Simulation summary

At the MACE-MPA-0 (machine-learned potential) level, the (110) surface of Ti4RuPd in P4/mmm (4.3 Å film) shows a surface energy of 1.85 J/m².
At the MEAM (force field) level, the (110) surface of Ni8Cu in I4/mmm (15.6 Å film) shows a surface energy of 1.92 J/m².